Calculated properties

We ran r2SCAN+rVV10 on KNa2InCl4 [P2/m] and found that its K 3p PDOS per atom integrated over occupied states is 6.0, its band center ε_3p − E_VBM of occupied K states is -12.82 eV, its In 5s PDOS per atom integrated over occupied states is 1.9, its band center ε_5s − E_VBM of occupied In states is -2.13 eV, its In 5p PDOS per atom integrated over occupied states is 0.8 and its Cl 3p PDOS per atom integrated over occupied states is 5.7.